First-principles data

| crystal | space group | system | method | remark | result |
|---|---|---|---|---|---|
| antifluorite lithium sulphide | - | - | PBE+D3 | - | hole mass (harmonic mean over directions) 0.711 m_e |
| orthorhombic Cu3TaAs2I2 | #35 | ε_biax = +1.5% in the (010) plane | DFT-PBEsol | - | hole mass (harmonic mean over directions) 0.418 m_e; energy relative to the unstrained cell 2.358 meV/atom; mean in-plane stress, positive in tension 1.090 GPa |
| monoclinic CuSbI4 | #10 | - | vdW-DF2 | doubtful | hole mass (harmonic mean over directions) 1.089 m_e |
| rock-salt lithium chloride | #225 | +2% (001) biaxial strain, out-of-plane dimension fixed | WC | doubtful | hole mass (harmonic mean over directions) 1.131 m_e |
| orthorhombic AlB3N2P2 | #25 | - | DFT (LDA) | - | hole mass (harmonic mean over directions) 0.338 m_e |
| alpha-vanadia | - | ε_biax = +1% in the (100) plane | DFT-PBE | - | hole mass (harmonic mean over directions) 4.149 m_e; energy relative to the unstrained cell 0.717 meV/atom; mean in-plane stress, positive in tension 0.798 GPa |
| monoclinic GeSi3O8 | #5 | [010] axis strained uniaxially by -1% | GLLB-SC | - | hole mass (harmonic mean over directions) 3.080 m_e |
| GaS | P63mc | +1.12% shear strain between [1-100] and [11-20] | r2SCAN+rVV10 | - | hole mass (harmonic mean over directions) 0.426 m_e |